| crystal | system | functional | remark | ¹⁷O quadrupole coupling C_Q (eQV_zz/h) [MHz] |
|---|---|---|---|---|
| amorphous In-Zn oxide (In:Zn = 1:3) | O atom (bonded to 1 In and 3 Zn; 2.81 Å from the defect) at an O vacancy with one H 4.1 Å away (charge -1; as H on metal; the missing O was bonded to 1 In and 3 Zn; the metals nearest to the vacant site are In at 1.4 Å, Zn at 1.8 Å, Zn at 2.1 Å, Zn at 2.7 Å and Zn at 3.3 Å) | HSE06 on r²SCAN geometries | such values missed their lab check; a learned potential made the glass; it may ionize in a larger cell; metals trap two of the electrons, and in HSE06 such forms are almost never as stable as charge +1 | 3.27 |
| amorphous ternary oxide containing indium and zinc in a mole ratio of 1 to 2 | O atom (bonded to 4 In; 3.01 Å from the defect) at an O vacancy holding two H (charge 0; as two H on metals; the missing O was bonded to 2 In and 2 Zn; nearest metals Zn at 1.9 Å, In at 2.4 Å, Zn at 2.6 Å, In at 2.8 Å and Zn at 3.0 Å) | LAK on r²SCAN geometries | such values missed their lab check; a learned potential made the glass; the sign means little, as η is near 1 | 1.92 |